Formula  Space group  System  Method  Remark  Result
ScTiNi<sub>4</sub>Al<sub>2</sub>  P4/mmm  cadmium-for-aluminum substitution (CdAl) (14-fold site), site fraction 1/8  PBEsol  -  ΔE<sub>sub</sub> 1.1 eV
HfPtSe<sub>2</sub>Te<sub>2</sub>  Cm  two-dimensional (2D) nanosheet, 3L  LDA  -  density of states within about 0.2 eV of the Fermi energy 0.213 states/eV per atom
(110)-oriented Ag<sub>2</sub>Cu<sub>3</sub>Al<sub>8</sub> surface  Cmmm  film thickness 20.5 Å  PBEsol  -  surface energy 1.1 J m⁻²
CaPt<sub>4</sub>Ga<sub>6</sub>  P-6m2  silver-for-platinum substitution (AgPt) (10-fold site), site fraction 1/12  HSE06  doubtful  ΔE<sub>sub</sub> 1.8 eV
BaCoSi  P4/nmm  (100) surface, 5.8 Å film  r²SCAN  -  total magnetic moment per atom 0.0 μB/atom
ordered Ga<sub>0.375</sub>Al<sub>0.625</sub>P<sub>0.875</sub>As<sub>0.125</sub>  R3m  -  B1WC  -  calculated widest DOS gap near the Fermi level E<sub>F</sub> 2.234 eV; calculated highest occupied to lowest unoccupied eigenvalue gap 2.234 eV
K<sub>2</sub>NaGaAs<sub>2</sub>  -  (010)-oriented slab, ≈7 Å thick, K → Rb substitution at the outermost K sites  PBEsol+D3(BJ)  -  calculated E<sub>g</sub> 0.7 eV
(10-10)-oriented Sc<sub>6</sub>RuGa<sub>2</sub> surface  P-62m  film thickness 13.2 Å  PET-OMat-S (machine-learned potential)  -  surface energy 1.1 J m⁻²
Ru<sub>5</sub>Rh<sub>7</sub>  P2/m  gold-for-rhodium substitution (AuRh) (next to 5 Rh and 7 Ru), site fraction 1/14  PET-OMat-S (machine-learned potential)  -  ΔE<sub>sub</sub> 0.9 eV
(100)-oriented Rb<sub>4</sub>IrO<sub>4</sub> surface  I4/m  film thickness 16.3 Å  HSE06  not the ground state  average nearest-neighbor distance 2.274 Å; film thickness measured between the outermost atomic centers 16.31 Å; shortest nearest-neighbor distance 1.893 Å
Zn<sub>6</sub>S<sub>4</sub>SeTe  Cm  neutral selenium interstitial (Se<sub>i</sub>), 36-site supercell  HSE06  -  calculated widest DOS gap near the Fermi level E<sub>F</sub> 2.135 eV; calculated highest occupied to lowest unoccupied eigenvalue gap 2.135 eV
La<sub>2</sub>YNi<sub>2</sub>B<sub>2</sub>N<sub>3</sub>  I4/mmm  carbon-for-nitrogen substitution (CN) (next to 1 B), site fraction 1/15  LDA  -  density of states within about 0.4 eV of the Fermi energy 0.368 states/eV per atom
(11-20)-oriented AgTlO<sub>2</sub> surface  R-3m  film thickness 5.1 Å  PET-OMAD-S (machine-learned potential)  -  surface energy 0.6 J m⁻²
Rh3Ge2  P-3m1  Si substituting for Ge, 1 in 12  HISS  doubtful  density of states within about 0.4 eV of the Fermi energy 0.216 states/eV per atom
Ti<sub>3</sub>Ru<sub>2</sub>Sn<sub>3</sub>  P-62m  -  HSE06  -  density of states within about 0.2 eV of the Fermi energy 0.320 states/eV per atom
FrTl<sub>3</sub>I<sub>4</sub>  Cmmm  neutral thallium monovacancy (VTl) (site 2 of 2), pure-element reservoirs, 32-atom supercell  PET-MAD-S 1.6 (machine-learned potential)  -  formation enthalpy 0.4 eV